* bare Co(0001), tetrakis(dimethylamido)hafnium adsorbed on a full inhibitor layer of (dimethylamino)trimethylsilane (bound by SiMe3(NMe2) → SiC5H14N* + ½ H2; 2.0 per nm²), less one molecule per cell,, 1.47 nm² cell, gas at 10 Pa: transition-state theory on optB88-vdW//r2SCAN+rVV10 (remark: not checked against measurements; with estimated vibrations) log10 of the equilibrium fractional coverage by the intact molecule at 250 °C, ignoring reactions -2.9
* zinc-blende GaAs in F-43m, Si on As's site, charge -1, no free-carrier scattering, 1e20 defects/cm³: r2SCAN + T-matrix and Boltzmann transport (remark: this method missed its lab check on dopants that give free carriers; the defect's scattering is probably a little low) lattice thermal conductivity (T = 300 K, boundary mean free path Λb = 20 nm) 6.56 W m⁻¹ K⁻¹, lattice thermal conductivity (T = 300 K, boundary mean free path Λb = 100 nm) 14.2 W m⁻¹ K⁻¹, lattice thermal conductivity (T = 300 K, boundary mean free path Λb = 1000 nm) 26.2 W m⁻¹ K⁻¹
* F in the symmetric tilt Σ3(112)/[1-10] GB of fcc Ir, area per solute atom of 0.72 nm²: PBEsol (remark: the same calculation in r2SCAN missed its lab check) solute binding energy at the most stable site relative to a substitutional site in bulk Ir, negative if bound -1.34 eV
* Σ39 (111) twist grain boundary in diamond-cubic Si: r²SCAN shortest Si–Si interatomic distance 2.30 Å
* RuAl in Pm-3m, free-standing 0.42 nm thick (110) film, 2 atomic layers: RPBE on rescaled r2SCAN geometries (remark: this method missed its lab check on elements' work functions) work function 4.42 eV
* gaseous GeCl4, name: germanium tetrachloride: ωB97X-D3(BJ) zero-point vibrational energy 0.162 eV, smallest harmonic wavenumber 126 cm-1, highest normal-mode frequency (harmonic) 480 cm-1
* ZnO (P63mc) with Ga on 1.39% of the Zn sites (5.9×10²⁰ cm⁻³), periodic array of neutral dopants, at the undoped r2SCAN lattice: r²SCAN (remark: not checked against measurements) mean Δa/a0 (free cell) 0.053 %, stress-free strain along c 0.098 %, relative change in lattice parameter perpendicular to c at zero stress 0.031 %, fractional lattice constant change divided by dopant number density 0.90 Å3, calculated band gap change due to dopant-induced lattice strain alone -0.003 eV
* CaIn in Pm-3m, No. 221, cell and coordinates from the r²SCAN meta-GGA: PBEsol + Boltzmann transport with a constant mean free path (remark: the same calculation in r2SCAN missed its lab check; the lattice has imaginary phonons at 295 K in one or more functionals; the mean Hall coefficient's sign depends on the scattering that is assumed) ordinary low-field Hall coefficient RH at 295 K (negative for electrons) 0.755 ×10⁻¹⁰ m³/C
* corundum (Al2O3), antimony-on-aluminum substitution, spin magnetic moments of 0 and 1 μB in charge states 0 and -1, respectively: r²SCAN (remark: from an extrapolated curve; such values missed their lab check) lattice relaxation energy in charge state -1, starting from the relaxed structure of charge state 0 1.87 eV, Huang–Rhys factor in charge state -1, starting from the geometry of charge state 0 58
* neutral P atom interacting with a neutral Cs atom in vacuum, lowest state found, head-on (180° c.m. scattering), c.m. energies: scalar-relativistic r2SCAN (remark: not checked against measurements) apsis of the collision at 1 eV 2.156 Å, apsis of the collision at 3 eV 1.951 Å, apsis of the collision at 10 eV 1.696 Å, apsis of the collision at 30 eV 1.439 Å, apsis of the collision at 100 eV 1.131 Å, apsis of the collision at 300 eV 0.832 Å
* model native oxide of Cu: Cu2O(100), bridging OH coverage 5.6 per nm², reaction Ru(PhEt)(Et-chd) → Ru(PhEt)* + Et-chd (Ru(PhEt)(Et-chd) = (1-ethyl-1,4-cyclohexadiene)(ethylbenzene)ruthenium), A = 1.43 nm² per cell: optB88-vdW//r2SCAN+rVV10 (remark: r2SCAN+rVV10 missed its lab check on barriers; a higher saddle may lie on the way; a lower path may exist; crowded by its periodic images) surface reaction barrier starting from the adsorbed state 2.41 eV
* sp²-bonded amorphous BN, one Ne atom, passing through a ring of 9 B and 9 N at one periodic cell's bottleneck, centred 2.17 Å from the nearest atom of the undisturbed structure, closest contact 2.36 Å between Ne of the gas and N of the glass: r2SCAN on r2SCAN+rVV10 geometries (remark: not checked against measurements; the glass is a bond-switching model) bottleneck energy of the easiest permeation path through the glass, relative to the permeant in vacuum 0.60 eV